Computed values

Calculations on the (001) surface of YbCoGe2 (Cmcm) (no spin) with r2SCAN yield a work function of 4.16 eV. With r2SCAN, we obtain for Ti14W4B4C17 (No. 164) a density of 7.11 g/cm³, an energy above competing phases of 81 meV/atom, a cohesive energy of 7.21 eV/atom and a states at Fermi level of 0.33 per eV per atom. With r2SCAN+U, we obtain for NiCr2O4 (No. 74) an energy of formation of -2.03 eV per atom. As measured, NiCr2O4 (phase not stated) has a formation enthalpy of -2.0617 eV/atom (298 K). Calculations on Tb2FeSe4 (Pnma) with HSE06 (remark: 4f levels left out) yield a calculated least direct gap of 2.28 eV. With r2SCAN, we obtain for RbSr2GdSn12O16 (No. 143) (remark: the magnetic order is undecided) a largest atomic moment of 6.89 μB, a magnetisation of 0.13 T and a lead of parallel spins over the best other order of 0.0 meV per magnetic atom. Calculations on Li3Ga5N6 (No. 8) with HSEsol yield a calculated band gap of 2.90 eV. Calculations on Sr3IrO6(11-23) (No. 167) with r2SCAN (remark: may be polar) yield a surface energy of 1.07 J/m². With r2SCAN, we obtain for KNaSrTaO4F (P21/c) a volume of 17.2 Å³ per atom. Calculations on Zr4Mn3Fe3Ni2 (No. 166) with r2SCAN yield a mean energy of a set of vacancies of 2.26 eV. Calculations on Ti13Se12S14 (No. 164) with r2SCAN+rVV10 yield a volume of 20.4 Å³ per atom. Calculations on ordered ZrGe0.75Si0.25 (No. 25) with r2SCAN yield a density of 6.87 g/cm³, an energy above competing phases of 17 meV/atom, a cohesive energy of 5.77 eV/atom and a states at Fermi level of 0.26 per eV per atom. Calculations on a neutral Mg vacancy (V_{Mg}) in Mg2CoNiIr2 (No. 63) with r2SCAN yield a change of the net moment by a vacancy of 0.31 μB. Calculations on TbYF6 (No. 150) with r2SCAN yield a volume of 11.5 Å³ per atom. With r2SCAN, we obtain for Nb2Ni8TlSb2 (No. 139) a density of 8.83 g/cm³, a cohesive energy of 4.60 eV/atom and a states at Fermi level of 0.471 per eV per atom. Calculations on Tl4ZrTe4 (No. 148) with r2SCAN+rVV10 yield a net moment of 0.00 μB per atom. With r2SCAN, we obtain for the (112) surface of CaPdAs (I41md) an adsorption energy of whole H2 in r2SCAN of -0.10 eV. Calculations on ZnSiAs2 (No. 33) with r2SCAN yield an energy of formation of -0.27 eV per atom. In experiments on ZnSiAs2 (I-42d), the formation enthalpy is -92.9 kJ/mol. Calculations on the (110) surface of Bi2InTaO7 (Imma) with r2SCAN (remark: perhaps lowered by a distortion) yield a surface energy of 0.92 J/m². With r2SCAN, we obtain for NiCuZn2 (Pmmn) a volume of 12.0 Å³ per atom. Calculations on ThCu4Zn(111) (No. 216) with r2SCAN yield an adsorption energy of whole CH4 in r2SCAN of -0.15 eV. With r2SCAN, we obtain for CsVTeO6(100) (No. 46) a surface energy of 0.91 J/m². Calculations on W4ReB2P (I4/mcm) with r2SCAN yield a density of 16.47 g/cm³, a cohesive energy of 7.09 eV/atom and a states at Fermi level of 0.584 per eV per atom. Calculations on Sc4MgSb4Te (Immm) with r2SCAN+rVV10 yield a volume of 25.5 Å³ per atom. Calculations on HoCd2NbO6 (No. 4) with r2SCAN yield a volume of 12.7 Å³ per atom.